Simulation summary

We ran HSE06+D3(BJ) on an interstitial O atom close to the interface of amorphous SiO<sub>2</sub> with single-layer MoS<sub>2</sub> (located 7.8 Å inside the amorphous SiO<sub>2</sub> layer from interface 2, coordinated by 1 O + 1 Si at charge 0 and by 2 Si at charge -2) (remark: one site in one model) and found that its total spin moment in charge state 0 is 0.00 μB, its nearest-neighbour distance of the O atom (O–O), q = 0 is 1.459 angstrom and its IAO partial charge on O (charge state 0) is -0.47 e.

We ran HSE on C on Si's site near the interface of SiO2 on 4H-SiC(1-100) (2.7 Å into the amorphous SiO2 from interface 1, at a site bonded to 4 O) (remark: one site in one model) and found that its total spin moment in charge state -2 is 0.00 μB, its nearest-neighbor distance of the C atom, to O, charge state -2 is 1.457 angstrom and its IAO partial charge on C (charge state -2) is 0.11 e.

When a vacant O site with 2 neighboring Hf exchanged for 2 Al near the boundary between an amorphous HfO<sub>2</sub> film and the underlying amorphous In<sub>2</sub>O<sub>3</sub> (distance from interface 1 into the amorphous HfO<sub>2</sub>: 2.0 Å) is calculated with HSE (remark: one site in one model), the total spin moment in charge state +1 is 1 μB and the max. Hirshfeld spin per atom (O, q = +1) is 0.56 μB.

We ran HSE on an N vacancy with added 2 F near the interface of pseudomorphic Al0.25Ga0.75N on GaN(0001) (1.6 Å deep in GaN, interface 1, Ga-face (0001) GaN/Al<sub>0.25</sub>Ga<sub>0.75</sub>N) (remark: one site in one model) and found that its total spin moment in charge state +1 is 0.00 μB.

We ran HSE on a V_O–H complex near the Al<sub>2</sub>O<sub>3</sub>/GaN(0001) interface (1.1 Å deep in a-Al<sub>2</sub>O<sub>3</sub> on Ga-face GaN (0001), interface 1) (remark: one site in one model) and found that its total spin moment in charge state +1 is 0.00 μB, its nearest-neighbor distance of the H atom, to Ga, charge state +1 is 1.617 angstrom and its IAO partial charge on H (charge state +1) is -0.17 e.

We ran HSE on V_O near the a-ZrO<sub>2</sub>/a-SiO<sub>2</sub> interface (z = 2.0 Å into a-ZrO<sub>2</sub> (z = 0 at interface 2), bonding neighbors: 3 Zr) (remark: one site in one model) and found that its total spin moment in charge state +1 is 1 μB, its shortest Zr–Zr internuclear distance across the vacancy with defect charge q = +1 is 3.28 angstrom and its max. Hirshfeld spin per atom (Zr, q = +1) is 0.41 μB.

When free-standing graphene with a single C vacancy whose 3 rim atoms are replaced by N (in a periodic sheet of 71 atoms) is calculated with HSE06-D3(BJ) on r2SCAN+rVV10 geometries, the total m<sub>spin</sub> is 1 μB.

We ran HSE on interstitial O near the interface of amorphous ZrO2 on amorphous Al2O3 (4.4 Å into the amorphous ZrO2 from interface 2, bonded to 2 O + 1 Zr at charge +2, bonded to 3 Zr at charge -2) (remark: one site in one model; the defect moves or rebonds away from this site; its depth differs with its charge) and found that its total spin moment in charge state -2 is 0.00 μB, its nearest-neighbor distance of the O atom, to Zr, charge state -2 is 2.033 angstrom and its IAO partial charge on O (charge state -2) is -0.77 e.

When vacant As site near the boundary between HfO<sub>2</sub> and GaAs(110) (at 3.1 Å into GaAs off interface 1, the GaAs (110) upper face bordering HfO<sub>2</sub>, with bonds to 4 Ga) is calculated with HSE (remark: one site in one model; the defect moves or rebonds away from this site), the total spin moment in charge state -3 is 0.00 μB and the shortest Ga–Ga internuclear distance across the vacancy with defect charge q = -3 is 2.37 angstrom.

We ran rev-vdW-DF2 on r2SCAN+rVV10 geometries on one Ne atom on free-standing graphene with a four-atom hole (one C and its three neighbours) (in its physisorption well) and found that its total m<sub>spin</sub> is 0.01 μB.

We ran HSE on a V_N–H complex near the Si<sub>3</sub>N<sub>4</sub>/polar GaN interface (1.4 Å deep in GaN, interface 1, Ga-face (0001) GaN/Si<sub>3</sub>N<sub>4</sub>) (remark: one site in one model; the passivant doesn't stay bonded at the defect; the defect moves or rebonds away from this site; its depth differs with its charge) and found that its total spin moment in charge state +1 is 1 μB, its nearest-neighbor distance of the H atom, to N, charge state +1 is 1.023 angstrom, its IAO partial charge on H (charge state +1) is 0.31 e and its max. Hirshfeld spin per atom (Ga, q = +1) is 0.29 μB.

We ran HSE on Hf-site Sc near the a-HfO<sub>2</sub>/a-SiO<sub>2</sub> interface (z = 0.0 Å into a-HfO<sub>2</sub> (z = 0 at interface 2), bonding neighbors: 7 O) (remark: one site in one model) and found that its total spin moment in charge state -1 is 0.00 μB, its nearest-neighbor distance of the Sc atom, to O, charge state -1 is 2.016 angstrom and its IAO partial charge on Sc (charge state -1) is 1.45 e.

When interstitial H near the Al<sub>2</sub>SiO<sub>5</sub>/GaN(0001) interface (2.3 Å inside the amorphous Al<sub>2</sub>SiO<sub>5</sub> from interface 2, where it meets the N face (000-1) of GaN, charge +1 geometry bonded to 2 O, charge -1 geometry bonded to 1 Al) is calculated with HSE (remark: one site in one model; the H stays a proton, with its electrons on the stack's own atoms), the total spin moment in charge state 0 is 1 μB, the nearest-neighbor distance of the H atom, to O, charge state 0 is 0.957 angstrom, the IAO partial charge on H (charge state 0) is 0.40 e and the max. Hirshfeld spin per atom (Si, q = 0) is 0.33 μB.

We ran HSE on nitrogen on the oxygen site with added fluorine near the interface of a-SiO<sub>2</sub> on a-InGaZnO<sub>4</sub> (distance from interface 1 into the amorphous InGaZnO<sub>4</sub>: 1.3 Å) (remark: one site in one model; its depth differs with its charge) and found that its total spin moment in charge state +6 is 0.00 μB.

When Si on Ga's site near the interface of SiO2 on the polar faces of GaN (3.3 Å into the GaN from interface 1, the Ga face, (0001), of GaN against SiO2, at a site bonded to 4 N) is calculated with HSE (remark: one site in one model), the total spin moment in charge state +1 is 0.00 μB, the nearest-neighbor distance of the Si atom, to N, charge state +1 is 1.771 angstrom and the IAO partial charge on Si (charge state +1) is 1.43 e.

When a Si dangling bond (backed by three Si, a centre of the Pb family) with added S near the interface of SiO2 on Si(001) (model 3) (0.9 Å into the Si from interface 1) is calculated with HSE (remark: one site in one model; the passivant also bonds to other atoms; its rebonding leaves an atom further out short of a bond), the total spin moment in charge state 0 is 1 μB, the nearest-neighbor distance of the S atom, to Si, charge state 0 is 2.102 angstrom, the IAO partial charge on S (charge state 0) is -0.40 e and the max. Hirshfeld spin per atom (Si, q = 0) is 0.56 μB.

When interstitial H near the interface of pseudomorphic In0.5Ga0.5P on GaAs(001) (5.3 Å into the In0.5Ga0.5P from interface 1, bonded to 1 P at charge +1, bonded to 1 Ga at charge -1) is calculated with HSE (remark: one site in one model; its depth differs with its charge), the total spin moment in charge state -1 is 0.00 μB, the nearest-neighbor distance of the H atom, to Ga, charge state -1 is 1.690 angstrom and the IAO partial charge on H (charge state -1) is -0.21 e.

We ran HSE on an oxygen vacancy near the a-Al<sub>2</sub>O<sub>3</sub>/β-Ga<sub>2</sub>O<sub>3</sub>(-201) interface (z = 1.4 Å into a-Al<sub>2</sub>O<sub>3</sub> (z = 0 at interface 1), bonding neighbors: 3 Al) (remark: one site in one model) and found that its total spin moment in charge state 0 is 0.00 μB and its shortest Al–Al internuclear distance across the vacancy with defect charge q = 0 is 2.96 angstrom.

When an O vacancy near the interface of HfSiO4 on Si(001) (7.1 Å into the amorphous HfSiO4 from interface 1, the upper (001) face of Si against HfSiO4, at a site bonded to 2 Hf + 1 Si) is calculated with HSE (remark: one site in one model), the total spin moment in charge state +2 is 0.00 μB and the shortest Hf–Hf internuclear distance across the vacancy with defect charge q = +2 is 3.40 angstrom.

When a Ge3≡Ge• dangling bond near the GeO<sub>2</sub>/Ge(110) interface (depth in Ge = 0.7 Å, relative to interface 2) is calculated with HSE (remark: one site in one model), the total spin moment in charge state +1 is 0.00 μB, the nearest-neighbour distance of the Ge atom (Ge–Ge), q = +1 is 2.418 angstrom and the IAO partial charge on Ge (charge state +1) is 0.18 e.

When the Ga vacancy (V_Ga) near the Al<sub>2</sub>O<sub>3</sub>/Ga-terminated GaAs(001) interface (GaAs side of interface 1 (upper cation-terminated (001) face, against Al<sub>2</sub>O<sub>3</sub>), 6.1 Å deep, coordinated by 4 As) is calculated with HSE (remark: one site in one model; the defect moves or rebonds away from this site), the total spin moment in charge state 0 is 1 μB, the shortest As–As internuclear distance across the vacancy with defect charge q = 0 is 2.48 angstrom and the max. Hirshfeld spin per atom (Ga, q = 0) is 0.34 μB.

We ran HSE06+D3(BJ) on a W vacancy near the interface of amorphous HfO2 on monolayer WS2 (3.1 Å into the monolayer WS2 from interface 2, at a site bonded to 6 S) (remark: one site in one model) and found that its total spin moment in charge state +3 is 1 μB, its shortest S–S internuclear distance across the vacancy with defect charge q = +3 is 2.91 angstrom and its max. Hirshfeld spin per atom (S, q = +3) is 0.48 μB.

When Ga_Mo defect in a free-standing 2H-MoTe<sub>2</sub> monolayer is calculated with HSE (remark: such sites, shapes and spins missed their lab check), the total magnetic moment (spin only) in charge state +1 is 2 μB, the nearest-neighbour Ga–Te distance in charge state +1 is 2.67 angstrom, the atomic charge of Ga by Bader partitioning, total charge +1 is 0.56 e, the nearest-neighbour Ga–Te distance in charge state 0 is 2.66 angstrom, the atomic charge of Ga by Bader partitioning, total charge 0 is 0.76 e and the nearest-neighbour Ga–Te distance in charge state -1 is 2.67 angstrom.

When Hf-site In near the a-HfO<sub>2</sub>/a-InGa<sub>3</sub>Zn<sub>2</sub>O<sub>8</sub> interface (z = 1.4 Å into a-HfO<sub>2</sub> (z = 0 at interface 2), bonding neighbors: 6 O) is calculated with HSE (remark: one site in one model), the total spin moment in charge state 0 is 1 μB, the nearest-neighbor distance of the In atom, to O, charge state 0 is 2.089 angstrom, the IAO partial charge on In (charge state 0) is 1.17 e and the max. Hirshfeld spin per atom (O, q = 0) is 0.48 μB.

We ran HSE06+D3(BJ) on an O vacancy near the interface between amorphous Al<sub>2</sub>O<sub>3</sub> and monolayer WSe<sub>2</sub>, Al<sub>2</sub>O<sub>3</sub> on top (z = 2.1 Å into a-Al<sub>2</sub>O<sub>3</sub> (z = 0 at interface 2), bonding neighbors: 3 Al) (remark: one site in one model) and found that its total spin moment in charge state +1 is 1 μB, its shortest Al–Al internuclear distance across the vacancy with defect charge q = +1 is 3.12 angstrom and its max. Hirshfeld spin per atom (Al, q = +1) is 0.37 μB.

When interstitial oxygen near the interface between amorphous Al<sub>2</sub>O<sub>3</sub> and the underlying amorphous In<sub>3</sub>GaZn<sub>2</sub>O<sub>8</sub> (2.5 Å into the amorphous In3GaZn2O8 from interface 2, bonded to 1 Ga + 2 In + 1 Zn at charge +1, bonded to 3 In + 1 Zn at charge -2) is calculated with HSE (remark: one site in one model), the total spin moment in charge state 0 is 0.00 μB, the nearest-neighbor distance of the O atom, to Zn, charge state 0 is 1.942 angstrom and the IAO partial charge on O (charge state 0) is -0.94 e.

When a regular Sn-Al bond with added 2 F near the interface of amorphous Al2O3 on SnO(001) (0.7 Å into the SnO from interface 1) is calculated with HSE06+D3(BJ) (remark: one site in one model), the total spin moment in charge state -2 is 0.00 μB.

When Li adatom on freestanding monolayer 1T-HfS<sub>2</sub> is calculated with HSE (remark: such sites, shapes and spins missed their lab check), the total magnetic moment (spin only) in charge state +1 is 0.0 μB, the nearest-neighbour Li–S distance in charge state +1 is 2.42 angstrom, the h_Li above the outer atomic plane (q = +1) is 1.26 angstrom and the atomic charge of Li by Bader partitioning, total charge +1 is 0.91 e.

When interstitial oxygen near the interface between amorphous Al<sub>2</sub>O<sub>3</sub> and the underlying amorphous InGaZn<sub>4</sub>O<sub>7</sub> (4.4 Å from interface 1 in a-Al<sub>2</sub>O<sub>3</sub>, bonded to 3 Al for q = +2 and to 4 Al for q = -2) is calculated with HSE (remark: one site in one model; the defect moves or rebonds away from this site; its depth differs with its charge), the total spin moment in charge state +2 is 0.00 μB, the nearest-neighbor distance of the O atom, to Al, charge state +2 is 1.782 angstrom and the IAO partial charge on O (charge state +2) is -0.89 e.

When an O vacancy with added NH near the interface of amorphous SiO<sub>2</sub> on β-Ga<sub>2</sub>O<sub>3</sub>(-201) (interface 1, 1.0 Å deep in β-Ga<sub>2</sub>O<sub>3</sub>) is calculated with HSE (remark: one site in one model; the passivant doesn't stay bonded at the defect), the total spin moment in charge state +2 is 0.00 μB.

We ran HSE on Zn on Al's site near the interface of amorphous Al2O3 on amorphous InGaZnO4 (0.4 Å into the amorphous Al2O3 from interface 2, at a site bonded to 4 O) (remark: one site in one model) and found that its total spin moment in charge state -1 is 0.00 μB, its nearest-neighbor distance of the Zn atom, to O, charge state -1 is 1.870 angstrom and its IAO partial charge on Zn (charge state -1) is 1.53 e.

When Pt adatom on free-standing monolayer GaSe is calculated with HSE (remark: such sites, shapes and spins missed their lab check), the total magnetic moment (spin only) in charge state -1 is 1 μB, the nearest-neighbour Pt–Ga distance in charge state -1 is 2.38 angstrom, the h_Pt above the outer atomic plane (q = -1) is 0.04 angstrom, the atomic charge of Pt by Bader partitioning, total charge -1 is -0.46 e, the total magnetic moment (spin only) in charge state -2 is 0.0 μB and the nearest-neighbour Pt–Se distance in charge state -2 is 2.41 angstrom.